FeNiB₂(010) surface (space group P2₁/m, No. 11), 4.5-Å-thick slab
functional: DFT (PBEsol)
surface formation energy: 3.2 J/m²

Cs₂MgBr₄(100) surface (space group I4/mmm, No. 139), 13.4-Å-thick slab
functional: hybrid DFT (HSE06)
surface formation energy: 0.1 J/m²

Y₆In₂C(111) surface (space group Fm3̄m, No. 225), 5.6-Å-thick slab
functional: optB88-vdW
remark: doubtful: it includes the strain energy of another functional's geometry
surface formation energy: 1.1 J/m²

SrMgCu₂Zn₂(112̄0) surface (space group P3̄m1, No. 164), 8.6-Å-thick slab
functional: DFT (PBEsol)
surface formation energy: 1.0 J/m²